Calculated properties

A surface Zn atom (bonded to 4 O; 1.9 Å below the adsorbate-free surface's top heavy atom) beside reacted SiCl4 (split into Cl3Si (on O) and Cl (on Ga)) on InGaZnO4 (amorphous, 6.9 surface OH per nm²) (adsorption density 0.86 nm⁻²) was studied in HSE06 ΔSCF on r²SCAN+rVV10 geometries (remark: its lab check passed, but had no case like this; one small patch, and a learned potential made the glass; the surface is metastable, as it has a lower form; other products may be lower), where its EB(Zn 2p3/2) − EB(substrate Zn 2p3/2) equals 0.29 eV.